DFT results

r2SCAN + spin-orbit coupling run on SbAs3Se6 in P2_1/m, No. 11 (remark: The undoped crystal's own electrons and holes change the coefficient by 10 μV/K or more up to 10¹⁸ per cm³ at 600 K and up to 10¹⁹ at 900 K, and the second set's often at heavier doping and lower temperature too. Those values, of which some even have their sign reversed, hang on the gap, and on giving electrons and holes the same relaxation time. r2SCAN usually makes a gap too narrow. HSE06 gives these bands a gap of 0.91 eV) finished: intrinsic thermopower along the third most conductive direction at 300 K = -494 uV/K, intrinsic thermopower along the third most conductive direction at 600 K = -266 uV/K, intrinsic thermopower along the third most conductive direction at 900 K = -192 uV/K